- Cu₂Hg₂O₅Sn [C2/c]: r2SCAN+rVV10 E_form -0.94 eV per atom
- SnGe2O5 [P-1]: r2SCAN+rVV10 ρ_calc 6.15 g cm⁻³, energy relative to the most stable decomposition products 48 meV atom⁻¹, cohesive energy 4.98 eV per atom
- FeGeNb [P4/nmm]: r²SCAN E_form -0.37 eV per atom
- BiO₄Y [P2/c]: HSE calculated electronic band gap 2.15 eV